PBEsol+DMFT gives the (110) face of orthorhombic SrCuMnSe₃ (Cmcm) (7.5-Å-thick slab) a largest paramagnetic-state d-shell local moment at long times of 4.130 μB and a largest unscreened (instantaneous) d-shell local moment of 4.219 μB.
PBEsol+DMFT gives monoclinic Y₂V₂O₇ (C2/m) a largest paramagnetic-state d-shell local moment at long times of 0.834 μB, a largest unscreened (instantaneous) d-shell local moment of 1.603 μB and a quasiparticle mass enhancement of 2.644.
PBEsol+DMFT predicts that MoCo2Ni (I-4m2) has a largest paramagnetic-state d-shell local moment at long times of 0.412 μB and a largest unscreened (instantaneous) d-shell local moment of 1.768 μB.
PBEsol+DMFT predicts that the (100) face of tetragonal Zr₂TiSi₂ (P4/mbm) (6.8-Å-thick slab) has a largest paramagnetic-state d-shell local moment at long times of 0.547 μB, a largest unscreened (instantaneous) d-shell local moment of 1.712 μB and a quasiparticle mass enhancement of 1.240.
PBEsol+DMFT predicts that silver substituting for copper in monoclinic YCu₂O₄ (C2/c) (sublattice concentration 1/8) has a largest paramagnetic-state d-shell local moment at long times of 0.688 μB and a largest unscreened (instantaneous) d-shell local moment of 0.901 μB.
PBEsol+DMFT gives a neutral Al vacancy (14-fold site) in RuRh2Al3 (P4/mmm) (24-atom cell) a largest paramagnetic-state d-shell local moment at long times of 0.167 μB and a largest unscreened (instantaneous) d-shell local moment of 1.419 μB.
PBEsol+DMFT predicts that Ir substituting for Ni in L12 MnNi3 (Pm-3m) (1 in 24) has a largest paramagnetic-state d-shell local moment at long times of 3.446 μB and a largest unscreened (instantaneous) d-shell local moment of 3.627 μB.
PBEsol+DMFT predicts that hexagonal BaMoO₃ (P6₃/mmc) has a largest paramagnetic-state d-shell local moment at long times of 0.474 μB and a largest unscreened (instantaneous) d-shell local moment of 1.677 μB.
PBEsol+DMFT gives Ba2PbRuO6 (I4/m) a largest paramagnetic-state d-shell local moment at long times of 2.557 μB and a largest unscreened (instantaneous) d-shell local moment of 2.850 μB.
PBEsol+DMFT gives gold substituting for rhodium in cubic RhCo₃ (Pm-3m) (sublattice concentration 1/8) a largest paramagnetic-state d-shell local moment at long times of 0.788 μB and a largest unscreened (instantaneous) d-shell local moment of 1.647 μB.
PBEsol+DMFT predicts that the (11-20) face of hexagonal MgTi₄InN₂ (P-6m2) (4.6-Å-thick slab) has a largest paramagnetic-state d-shell local moment at long times of 0.194 μB, a largest unscreened (instantaneous) d-shell local moment of 1.586 μB and a quasiparticle mass enhancement of 1.225.
PBEsol+DMFT gives the (110) surface of Co2NiGa3 (P4/mmm) (3.9 Å film) a largest paramagnetic-state d-shell local moment at long times of 1.103 μB, a largest unscreened (instantaneous) d-shell local moment of 1.624 μB and a quasiparticle mass enhancement of 3.531.
PBEsol+DMFT gives the (100) face of tetragonal RuZn₃ (I4/mmm) (3.7-Å-thick slab) a largest paramagnetic-state d-shell local moment at long times of 0.233 μB, a largest unscreened (instantaneous) d-shell local moment of 1.311 μB and a quasiparticle mass enhancement of 1.243.
PBEsol+DMFT predicts that hexagonal MnCuGa (P-6m2) has a largest paramagnetic-state d-shell local moment at long times of 3.082 μB and a largest unscreened (instantaneous) d-shell local moment of 3.338 μB.
PBEsol+DMFT gives the (101) surface of Fe2CoB2 (P4/mbm) (5.0 Å film) a largest paramagnetic-state d-shell local moment at long times of 2.016 μB and a largest unscreened (instantaneous) d-shell local moment of 2.430 μB.
PBEsol+DMFT predicts that tetragonal Hf₄MoWSi₄ (P4/m) has a largest paramagnetic-state d-shell local moment at long times of 0.061 μB, a largest unscreened (instantaneous) d-shell local moment of 1.726 μB and a quasiparticle mass enhancement of 1.029.